DFT results

LAK ΔSCF on r2SCAN geometries predicts that a Zn atom (with a share of the trapped electrons; neighbours O at 2.10, 2.12, 2.15 and 2.20 Å; nearest metal In at 2.86 Å; 2.15 Å from the defect) at an O vacancy holding one H (charge -1; as H on metal; the missing O was bonded to 1 In, 1 Ga and 1 Zn; nearest metals In at 1.9 Å, Ga at 2.1 Å, Zn at 2.1 Å, Ga at 2.8 Å and Ga at 3.2 Å) in amorphous InGaZnO₄ (remark: not checked against measurements; a learned potential made the glass; it may ionize in a larger cell; metals trap two of the electrons, and in HSE06 such forms are almost never as stable as charge +1; without the cell's charged background, about 0.2 eV higher per unit of positive charge) has a ΔBE(Zn 2p) relative to the Zn mean in the defect-free film of -0.33 eV.